Measurements on AlAsO4 (P3121) find a formation enthalpy of -1431.1 kJ/mol (298.15 K). tetragonal AlAsO₄ (aluminum orthoarsenate) (space group #82) was studied in r2SCAN, where its E_f equals -2.16 eV/atom.

Experimentally, HfBe2 (P6/mmm) has a density of 8.322 g/cm³ (X-ray density). hexagonal HfBe₂ (space group #191) (no spin) was studied in r2SCAN, where its calculated density equals 8.33 g/cm³, its cohesive energy of the solid equals 4.85 eV/atom and its density of states at the Fermi energy equals 0.49 per eV per atom.

Experimentally, Mg2V2O7 (triclinic, P-1) has a formation enthalpy of -2835.9 kJ/mol (298 K). Within r2SCAN, monoclinic Mg₂V₂O₇ (magnesium pyrovanadate) (space group #12) is found to have an E_f of -2.77 eV/atom.

orthorhombic BiCdS₂Cl (space group #62) was studied in HSE06, where its calculated band gap equals 2.79 eV.

tetragonal Tl₂MgSnS₄ (space group #121) was studied in r2SCAN, where its calculated density equals 5.50 g/cm³, its E_hull (compound itself excluded from the hull) equals 19 meV atom⁻¹ and its cohesive energy of the solid equals 3.40 eV/atom.

hexagonal CuVO₂ (space group #194) was studied in r2SCAN (remark: the magnetic order is undecided), where its largest atomic magnetic moment equals 1.47 μ_B and its saturation magnetic polarisation J_s equals 0.00 T.

monoclinic Rb₅Br₇ (space group #10) was studied in r2SCAN, where its E_f equals -1.67 eV/atom.

orthorhombic LaCuGa₂ (space group #63) (no spin) was studied in r²SCAN+rVV10, where its shear modulus equals 42.3 GPa and its Young's modulus (Y) equals 108 GPa.